DFT results

- fcc palladium(0 0 1) slab, 5.9 Å thick: GGA-PBEsol E<sub>vac</sub> − E<sub>F</sub> 5.24 eV [observed: Pd (Fm-3m): work function 5.12 eV (given as chemical potential of solid metal)]
- Ni<sub>3</sub>Sn(1 0 0) slab [Pmmn], 4.2 Å thick: GGA-PBEsol E<sub>vac</sub> − E<sub>F</sub> 4.75 eV
- W<sub>2</sub>MoSi<sub>6</sub>(0 0 1) slab [C222], 6.6 Å thick: GGA-PBEsol E<sub>vac</sub> − E<sub>F</sub> 4.40 eV
- zirconium(IV) telluride [P-3m1], freestanding sheet, 1 layer thick: DFT-LDA E<sub>vac</sub> − E<sub>F</sub> 5.09 eV
- AuGaAl, (110) film, about 11 Å thick, with In for the outermost Al: GGA-PBEsol E<sub>vac</sub> − E<sub>F</sub> 4.36 eV
- Ba<sub>2</sub>Bi<sub>2</sub>O<sub>2</sub>Se<sub>3</sub>(0 1 0) slab [C2/m], 6.2 Å thick: GGA-PBEsol E<sub>vac</sub> − E<sub>F</sub> 3.94 eV
- ordered CdS<sub>0.5</sub>Se<sub>0.5</sub>(11-20) slab [R-3m], 5.9 Å thick: GGA-PBE E<sub>vac</sub> − E<sub>F</sub> 5.03 eV
- TlIn(11-20) slab [R-3m], 8.7 Å thick: GGA-PBE E<sub>vac</sub> − E<sub>F</sub> 3.64 eV